Simulation summary

rhombohedral AlBP₂ (R3m) was studied in DFT (PBEsol), where its V/N equals 15.8 Å^3/atom.
orthorhombic Ti₂VZn (Cmmm) was studied in AM05, where its average DOS within approximately ±0.4 eV of the Fermi level equals 1.377 states/eV per atom.